Task: estimate the HISS result for Au on Si's site next to C on Si's site in diamond cubic Si (space group Fd-3m) (net spin 0 μB at charge +1 and 1 μB at charge 0) (remark: such values missed their lab check).
Answer: full width at half maximum of the emission band at 0 K for electron capture at charge +1 0.12 eV and luminescence band width at 0 K for capture of a hole by the defect with charge 0 0.11 eV

Task: estimate the r2SCAN+rVV10 result for a free-standing (101) film of 5 cation layers cut from tetragonal (P42/nmc) Hf0.5Zr0.5O2 (indexed on a 3.6 × 3.6 × 5.2 Å cell, Hf and Zr in alternate planes, with 5 H2O taken up on each face per 45 Å² cell) (remark: not checked against measurements; some molecules are loosely bound and turn easily; sensitive to the arrangement of H; the k-mesh can miss a band edge).
Answer: ionisation potential referenced to the higher of the two faces' vacuum levels 6.29 eV, IP (surface with the lower vacuum level) 5.39 eV, EA (higher-vacuum-level surface) 1.50 eV, electron affinity (EA) on the lower-vacuum-level side 0.60 eV and calculated bandgap energy (counting any surface states) 4.79 eV